First-principles data

Within r2SCAN, Al$_{3}$Re$_{2}$Si [P4mm] is found to have a mass per unit volume of 9.59 g cm⁻³, a signed distance to the hull of all other phases (positive above) of 50 meV atom⁻¹, a cohesive energy per atom of 5.48 eV per atom and a density of states at the Fermi energy of 0.59 per eV per atom.